Simulation summary

Within r²SCAN+rVV10, single Cu atom on freestanding 1T-SnS2 monolayer with one S vacancy in the top S layer (as adsorbed, incident from above) (remark: this method missed its lab check) is found to have a Δz from the sheet mid-plane (positive upward) of 1.84 Å.

Within r²SCAN+rVV10, one Pd atom on substrate-free monolayer 1H-WSe2 with a W-centred vacancy including three of its first-shell Se atoms (cut from the top face) (adsorption site on approach from below) (remark: this method missed its lab check) is found to have a Δz from the sheet mid-plane (positive upward) of -1.45 Å.

Within rev-vdW-DF2, isolated Sb atom on defective free-standing ML 1H-TaS2 (one V_S, upper S sublayer) (as adsorbed, incident from above) (remark: the same calculation in r2SCAN+rVV10 missed its lab check) is found to have a Δz from the sheet mid-plane (positive upward) of 2.27 Å.

Within r²SCAN+rVV10, one Ru atom on substrate-free monolayer 1H-WSe2 with a W-centred vacancy including three of its first-shell Se atoms (cut from the top face) (adsorption site on approach from below) (remark: this method missed its lab check) is found to have a Δz from the sheet mid-plane (positive upward) of -0.20 Å.

isolated Co atom on defective free-standing ML 1H-WS2 (one V_S, upper S sublayer) (transition state for permeation through the layer) was studied in r²SCAN+rVV10, where its Δz from the sheet mid-plane (positive upward) equals -0.14 Å, its electrons lost by Co according to Bader charge analysis equals 0.14 e, its Hirshfeld atomic spin moment, Co equals 0.62 Bohr magnetons, its total magnetization equals 1 Bohr magnetons, its minimum Co–W separation equals 2.19 Å and its minimum Co–S separation equals 2.25 Å.

Within r²SCAN+rVV10, one Ir atom on free-standing monolayer 1H-MoTe2 with O in place of one Te of the upper face (at the transition state for passing through) is found to have a Δz from the sheet mid-plane (positive upward) of -2.42 Å, an electrons lost by Ir according to Bader charge analysis of -0.60 e, a Hirshfeld atomic spin moment, Ir of 0.41 Bohr magnetons, a total magnetization of 1 Bohr magnetons, a minimum Ir–Te separation of 2.46 Å and a minimum Ir–Mo separation of 2.51 Å.

single Nb atom on freestanding 1T-ZrS2 monolayer with one S vacancy in the top S layer (transition state for permeation through the layer) was studied in r²SCAN+rVV10, where its Δz from the sheet mid-plane (positive upward) equals -1.48 Å, its electrons lost by Nb according to Bader charge analysis equals 1.04 e, its Hirshfeld atomic spin moment, Nb equals 0.40 Bohr magnetons, its total magnetization equals 1 Bohr magnetons, its minimum Nb–S separation equals 2.36 Å and its minimum Nb–Zr separation equals 2.77 Å.

isolated Mn atom on defective free-standing ML 1H-MoSe2 (one V_Se, upper Se sublayer) (adsorption site on approach from below) was studied in r²SCAN+rVV10 (remark: this method missed its lab check), where its Δz from the sheet mid-plane (positive upward) equals -3.34 Å.

one Sn atom on free-standing monolayer 1H-WSe2 with one Se vacancy in the upper face (where it lands from below) was studied in r²SCAN+rVV10 (remark: this method missed its lab check), where its Δz from the sheet mid-plane (positive upward) equals -4.40 Å.

Within rev-vdW-DF2, isolated Cr atom on defective free-standing ML 1H-NbS2 (one V_S, upper S sublayer) (as adsorbed, incident from above) (remark: the same calculation in r2SCAN+rVV10 missed its lab check) is found to have a Δz from the sheet mid-plane (positive upward) of 2.09 Å.

single Mo atom on free-standing ML 1H-MoS2 with an in-plane S divacancy, both vacancies in the top face at adjacent sites (transition state for permeation through the layer) was studied in r²SCAN+rVV10, where its Δz from the sheet mid-plane (positive upward) equals 0.55 Å, its electrons lost by Mo according to Bader charge analysis equals 0.66 e, its Hirshfeld atomic spin moment, Mo equals 0.81 Bohr magnetons, its total magnetization equals 2 Bohr magnetons, its minimum Mo–S separation equals 2.37 Å and its shortest Mo-Mo separation equals 2.44 Å.

isolated Sn atom on defective free-standing ML 1H-MoS2 (one V_S, upper S sublayer) (transition state for permeation through the layer) was studied in r²SCAN+rVV10, where its Δz from the sheet mid-plane (positive upward) equals -0.72 Å, its electrons lost by Sn according to Bader charge analysis equals 0.60 e, its Hirshfeld atomic spin moment, Sn equals 0.06 Bohr magnetons, its total magnetization equals 0 Bohr magnetons, its minimum Sn–S separation equals 2.31 Å and its minimum Sn–Mo separation equals 2.60 Å.

Within r²SCAN+rVV10, one Mn atom on a substrate-free GaS single layer with an isolated S vacancy in the uppermost S plane (adsorption site on approach from below) (remark: this method missed its lab check) is found to have a Δz from the sheet mid-plane (positive upward) of -4.01 Å.

Within r²SCAN+rVV10, one In atom on a substrate-free GaSe single layer with an isolated Se vacancy in the uppermost Se plane (transition state for permeation through the layer) is found to have a Δz from the sheet mid-plane (positive upward) of -0.42 Å, an electrons lost by In according to Bader charge analysis of 0.80 e, a Hirshfeld atomic spin moment, In of 0.04 Bohr magnetons, a total magnetization of 1 Bohr magnetons, a minimum In–Se separation of 2.55 Å and a minimum In–Ga separation of 2.66 Å.